With r²SCAN molecular dynamics, we obtain for the recoil ejection of HfCl2 from the surface of (001) face of monoclinic HfO2, reconstructed while bare and then modified by replacing O with 2 Cl at 5.7 per nm² (centre-of-mass kick of 3.963 eV on HfCl2 along the outward normal, anchored by 1 Hf-O and 2 Hf-Cl bonds, Hf 1.98 Å under the highest atom, 1.06 nm² cell, 0 K, one trajectory, fragment defined as the kicked atoms plus attached ligands, excluding any that came off) (remark: may be off, as the trajectory didn't conserve energy well) a magnetic moment within the departing fragment's atomic spheres (at 596.02 fs) of 0.00 μB, a magnetic moment within the departing fragment's atomic spheres (at 749.02 fs) of 0.00 μB and a magnetic moment within the departing fragment's atomic spheres (at 887.02 fs) of 0.00 μB.
Calculations on the recoil ejection of SiCl from the surface of reconstructed NH2- and NH-terminated amorphous Si3N4 surface with 0.9 HCl/nm² added (SiCl launched outward along the surface normal with 31.97 eV, all its atoms at one velocity, 3 Si-N surface bonds, Si 2.31 Å below the highest atom, 1.16 nm² cell at 0 K, single run, the outgoing fragment being the kicked atoms with any ligands still hanging on, minus any that broke away) with r²SCAN molecular dynamics (remark: a learned potential made the glass) yield a magnetic moment within the departing fragment's atomic spheres (at 5.5 fs) of 0.00 μB, a magnetic moment within the departing fragment's atomic spheres (at 11.09 fs) of 0.00 μB, a magnetic moment within the departing fragment's atomic spheres (at 16.8 fs) of 0.42 μB, a magnetic moment within the departing fragment's atomic spheres (at 23.55 fs) of 0.11 μB, a magnetic moment within the departing fragment's atomic spheres (at 30.45 fs) of 0.00 μB and a magnetic moment within the departing fragment's atomic spheres (at 37.57 fs) of 0.04 μB.
With r²SCAN molecular dynamics, we obtain for the recoil ejection of ZrF from the surface of initially bare monoclinic ZrO2(-111), then modified (O replaced by 2 F: 0.8 per nm²) (kick along the outward normal to the group ZrF as a whole with ligands that it shared with its neighbours, which has 5 Zr-O, 1 Zr-F and 1 F-Zr bonds to the surface and whose Zr lies 1.15 Å below the highest atom, 1.33 nm² cell at 0 K, one trajectory after a recoil of 21.11 eV, the departing fragment being the kicked atoms with any ligands that hung on them, less any that have broken away) (remark: may be off, as the trajectory didn't conserve energy well) a magnetic moment within the departing fragment's atomic spheres (at 8.81 fs) of 0.00 μB, a magnetic moment within the departing fragment's atomic spheres (at 18.42 fs) of 0.00 μB, a magnetic moment within the departing fragment's atomic spheres (at 29.01 fs) of 0.00 μB, a magnetic moment within the departing fragment's atomic spheres (at 39.51 fs) of 0.00 μB, a magnetic moment within the departing fragment's atomic spheres (at 55.5 fs) of 0.00 μB and a magnetic moment within the departing fragment's atomic spheres (at 75.87 fs) of 0.00 μB.
With r²SCAN molecular dynamics, we obtain for the recoil ejection of GaF from the surface of a-InGaZnO4, initially bare, with O swapped for 2 F at 3.4 nm⁻² (kick along the outward normal to the group GaF as a whole with ligands that it shared with its neighbours, which has 2 Ga-O, 2 Ga-F and 1 F-Zn bonds to the surface and whose Ga lies 1.52 Å below the highest atom, 1.16 nm² cell at 0 K, one trajectory after a recoil of 14.89 eV, the departing fragment being the kicked atoms with any ligands that hung on them, less any that have broken away) (remark: a learned potential made the glass) a magnetic moment within the departing fragment's atomic spheres (at 130.69 fs) of 0.00 μB.
Calculations on the recoil ejection of CuH from the surface of pristine Cu(111) after an uptake of 6.1 H atoms nm⁻² (collective kick of the CuH unit (shared ligands in) along the surface normal, outward, 9 Cu–Cu, 1 Cu–H and 2 H–Cu bonds to the surface, Cu at −0.94 Å relative to the highest atom, 0.66 nm² cell, 0 K, one 5.365 eV trajectory, departing species = kicked atoms with ligands that went along, minus any shed) with r²SCAN molecular dynamics yield a magnetic moment within the departing fragment's atomic spheres (at 134.82 fs) of 0.24 μB and a magnetic moment within the departing fragment's atomic spheres (at 178.82 fs) of 0.30 μB.
Calculations on the recoil ejection of GeH from the surface of Si0.5Ge0.5(100) with OH on each dimer's Si and H on its Ge, alternating sides along the row (GeH launched outward along the surface normal with 8.597 eV, all its atoms at one velocity, 3 Ge-Si surface bonds, Ge 2.14 Å below the highest atom, 1.22 nm² cell at 0 K, single run, the outgoing fragment being the kicked atoms with any ligands still hanging on, minus any that broke away) with r²SCAN molecular dynamics yield a magnetic moment within the departing fragment's atomic spheres (at 149.59 fs) of 0.70 μB and a magnetic moment within the departing fragment's atomic spheres (at 193.55 fs) of 0.76 μB.